First-principles data

5-coordinate surface site on α-AlF3(01-12), ligand transfer F* + SiCl(CH3)3 → Cl* + SiF(CH3)3, which hands Cl to a top Al atom (originally bonded to 5 F), periodic surface cell, 1.92 nm² in area
functional: r2SCAN+rVV10
remark: not checked against measurements
E(most strongly bound state found) − E(separated reactants): -1.88 eV